Calculated properties

Crystal & Symmetry & Case & measured & Theory & Electron affinity χ [eV] \\
\hline
(011)-oriented orthorhombic strontium gallium sulfide surface & Cccm & terminated by 2 S over Ga, from the bulk band edges & - & HSE06 hybrid DFT & 3.21 \\
(11$\bar{2}$0)-oriented rhombohedral ClCu$_3$S$_3$Te surface & R3m & terminated by half a plane of S over Cu, from the bulk band edges & - & HSE06 hybrid DFT & 4.10 \\
(110)-oriented 3C-carborundum surface & F$\bar{4}$3m & terminated by SiC over SiC, from the bulk band edges & SiC (3C, F-43m): electron affinity = 4 eV & HSE06 hybrid DFT & 4.34 \\
(100)-oriented monoclinic Ba$_3$P$_3$Sn surface & P2$_1$/c & terminated by Ba over SnP, from the bulk band edges & - & HSE06 hybrid DFT & 1.82 \\
(100)-oriented orthorhombic Ba$_2$Bi$_2$Mg surface & Cmc2$_1$ & terminated by Ba2Bi2Mg over Ba2Bi2Mg, from the bulk band edges & - & r2SCAN+rVV10 & 2.83 \\
(001)-oriented monoclinic IrLiO$_6$Sr$_3$ surface & C2/c & terminated by O over LiSr, from the bulk band edges & - & r2SCAN meta-GGA & 3.31 \\
(10$\bar{1}$0)-oriented alpha-manganese(II) telluride surface & - & terminated by Te over 2 Mn, from the bulk band edges & - & HSE06 hybrid DFT & 4.22 \\
(010)-oriented monoclinic CdCu$_2$GeSSe$_3$ surface & Cm & terminated by half a plane of CuSe over CdGeSeS, from the bulk band edges & - & HSE06 hybrid DFT & 4.97 \\
(010)-oriented monoclinic Ba$_5$Mo$_2$O$_{10}$ surface & Cc & terminated by half a plane of Ba$_4$O$_2$ over O, from the bulk band edges & - & HSE06 hybrid DFT & 0.48 \\
(100)-oriented orthorhombic Ca$_2$NO$_3$P surface & Pnma & terminated by O over Ca, from the bulk band edges & - & HSE06 hybrid DFT & -0.93 \\
(110)-oriented monoclinic Ba$_8$In$_8$O$_{19}$ surface & Cm & terminated by Ba over O and InO, from the bulk band edges & - & r2SCAN meta-GGA & 1.76 \\
LaY3Se6 & P21/m & (30-1) surface, ending in Se over 2 Se, from the bulk band edges & - & r2SCAN+rVV10 & 4.91 \\
(101)-oriented orthorhombic arsenic dioxide surface & Pnma & terminated by As over 2 O, from the bulk band edges & - & r2SCAN+rVV10 & 3.40 \\
(011)-oriented triclinic PSSe$_3$Y surface & P$\bar{1}$ & terminated by Se over S, from the bulk band edges & - & HSE06 hybrid DFT & 4.20 \\
(001)-oriented orthorhombic sodium nickel trifluoride surface & Pnma & terminated by 2 F over F, from the bulk band edges & - & HSE06 hybrid DFT & 1.82 \\
Y2Si4CN6 & P21/c & (001) surface, ending in half a plane of N over N, from the bulk band edges & - & r2SCAN meta-GGA & 1.75 \\
(201)-oriented orthorhombic barium metatantalate surface & Pmma & terminated by half a plane of O over TaO, from the bulk band edges & - & HSE06 hybrid DFT & 3.39 \\
(001)-oriented monoclinic GeO$_6$Se$_2$ surface & P2$_1$/c & terminated by O over Se, from the bulk band edges & - & HSE06 hybrid DFT & 3.39 \\
(10$\bar{1}$0)-oriented hexagonal cesium nickel tribromide surface & P6$_3$/mmc & terminated by Cs over Br, from the bulk band edges & - & HSE06 hybrid DFT & 2.51 \\
(010)-oriented orthorhombic GaGd$_3$O$_6$ surface & Cmc2$_1$ & terminated by 2 O over O and 3 Gd, from the bulk band edges & - & r2SCAN meta-GGA & 1.90 \\
(30$\bar{1}$)-oriented monoclinic CdSe$_2$Zn surface & Cm & terminated by Cd$_2$Zn$_2$Se$_3$ over Se, from the bulk band edges & - & r2SCAN+rVV10 & 4.64 \\
Ca2LaSbO6 & P21/c & (001) surface, ending in O over Ca, from the bulk band edges & - & HSE06 hybrid DFT & 0.33 \\
(110)-oriented monoclinic Cu$_2$Ga$_2$SeTe$_3$ surface & C2 & terminated by Te over Ga, from the bulk band edges & - & r2SCAN+rVV10 & 4.13 \\
(011)-oriented alpha-strontium diphosphate surface & - & terminated by Sr over O, from the bulk band edges & - & r2SCAN meta-GGA & -0.49 \\